Calculated properties

Formula & Symmetry & Method & Result & observed \\
\hline
MgPtGe & F-43m & DFT-r2SCAN & mass density 8.81 g/cm3; energy relative to competing phases 31 meV/atom; cohesive energy (E_coh) 4.37 eV atom⁻¹; density of states at the Fermi energy 0.43 per eV per atom & - \\
Au2 Cs1 Tl1 & R-3m & r2SCAN+rVV10 & mass density 9.41 g/cm3; energy relative to competing phases 124 meV/atom; cohesive energy (E_coh) 2.78 eV atom⁻¹; density of states at the Fermi energy 0.28 per eV per atom & - \\
Ge1 Hf3 O8 & I-42m & DFT-PBEsol & mass density 9.50 g/cm3 & - \\
Ba1 O10 Si3 Y2 & P4/mmm & DFT-r2SCAN & mass density 5.39 g/cm3; energy relative to competing phases 247 meV/atom; cohesive energy (E_coh) 6.49 eV atom⁻¹ & - \\
O12 Rb4 Re2 W1 & P-3m1 & DFT-r2SCAN & mass density 4.87 g/cm3; energy relative to competing phases 24 meV/atom; cohesive energy (E_coh) 5.31 eV atom⁻¹ & - \\
BNH2 & R3m & DFT-r2SCAN & mass density 1.70 g/cm3; energy relative to competing phases 57 meV/atom; cohesive energy (E_coh) 4.55 eV atom⁻¹ & BNH2 (tetragonal, P41212): density 1.115 g/cm³ (115 K, calculated from lattice parameters) \\
Al2 La3 Si2 & Immm & DFT-r2SCAN & mass density 4.84 g/cm3; energy relative to competing phases -14 meV/atom; cohesive energy (E_coh) 4.76 eV atom⁻¹; density of states at the Fermi energy 0.42 per eV per atom & - \\
Al2 Co1 Y1 & Cmcm & DFT-PBE & mass density 4.71 g/cm3; energy relative to competing phases -23 meV/atom; cohesive energy (E_coh) 4.56 eV atom⁻¹; density of states at the Fermi energy 0.82 per eV per atom & - \\
PbLa2S4 & P-4 & r2SCAN+rVV10 & mass density 6.03 g/cm3; energy relative to competing phases 1 meV/atom; cohesive energy (E_coh) 5.41 eV atom⁻¹ & - \\
Al1 Bi1 Ga1 Sb1 & R3m & r2SCAN+rVV10 & mass density 5.88 g/cm3; energy relative to competing phases 34 meV/atom; cohesive energy (E_coh) 3.11 eV atom⁻¹ & - \\
YOBr & P4/nmm & r2SCAN+rVV10 & mass density 5.08 g/cm3; energy relative to competing phases -109 meV/atom; cohesive energy (E_coh) 6.16 eV atom⁻¹ & - \\
As1 Au1 Sr2 & Fm-3m & r2SCAN+rVV10 & mass density 6.87 g/cm3; energy relative to competing phases 37 meV/atom; cohesive energy (E_coh) 3.79 eV atom⁻¹ & - \\
CsRbCl2F2 & I4mm & DFT-r2SCAN & mass density 3.37 g/cm3; energy relative to competing phases 8 meV/atom; cohesive energy (E_coh) 2.96 eV atom⁻¹ & - \\
Al1 B1 O4 Sr1 & Pccn & DFT-PBEsol & mass density 3.29 g/cm3 & - \\
K1 O1 S2 Ti2 & P4/mmm & DFT-r2SCAN & mass density 3.12 g/cm3; energy relative to competing phases 10 meV/atom; cohesive energy (E_coh) 5.18 eV atom⁻¹; density of states at the Fermi energy 0.18 per eV per atom & - \\
H2 Ir1 Y2 & I4/mmm & DFT-PBEsol & mass density 8.52 g/cm3; density of states at the Fermi energy 0.35 per eV per atom & - \\